reaction Ru(cymene)(chd)(g) + 43/2 O2(g) → Ru(s) + 16 CO2(g) + 11 H2O(g), chd: 1,3-cyclohexadiene, cymene: p-cymene by r2SCAN+rVV10//rev-vdW-DF2 (remark: this method missed its lab check, putting depositions too far uphill) => reaction energy from total electronic energies -87.49 eV, Gibbs free energy change at 200 °C for gaseous reactants and products each at 1 bar -89.82 eV, Gibbs free energy change at 300 °C for gaseous reactants and products each at 1 bar -90.40 eV, Gibbs free energy change at 400 °C for gaseous reactants and products each at 1 bar -91.00 eV
overall reaction MoF₆(g) + 3 CH₃CH(CH₃)OH(g) → Mo(s) + 3 CH₃C(CH₃)O(g) + 6 HF(g) by rev-vdW-DF2 (remark: this method missed its lab check, putting depositions too far uphill) => reaction energy from total electronic energies 3.64 eV, Gibbs free energy change at 200 °C for gaseous reactants and products each at 1 bar -0.39 eV, Gibbs free energy change at 300 °C for gaseous reactants and products each at 1 bar -1.15 eV, Gibbs free energy change at 400 °C for gaseous reactants and products each at 1 bar -1.92 eV